Calculated properties

Within r2SCAN, Ge$_2$HfO$_8$Pb in No. 12 (remark: without LO-TO splitting) is found to have a highest optical phonon frequency at Γ of 796 cm-1.
Within PBEsol, AgBaZn$_2$ in No. 166 is found to have an incompressibility of 44 GPa.
Within r2SCAN+rVV10, CuPd$_3$ in No. 139 is found to have a calculated bandgap energy of 0.0 eV.
Within PBEsol, CdK$_2$S$_4$Sn in No. 82 (pressure: 0.5 GPa) is found to have a volume of 27 Å3/atom.
CoMnB in Fmmm was studied in r2SCAN+rVV10, where its magnetic moment equals 1.0 μB/atom.
Within PBEsol, AlHfIr$_2$Sr in No. 119 is found to have a ΔH$_f$ of -0.7 eV per atom.
Within HSE06, K2SnMg2Te4 in C2/m (on the lattice of Tl2SnMg2Te4) is found to have a lowest ω$_{opt}$(Γ) (< 0 if imaginary) of 30.78 cm-1.
FeMn$_2$Si in No. 216 was studied in PET-OMat-S (machine-learned potential) (remark: not the ground state), where its volume equals 11 Å3/atom.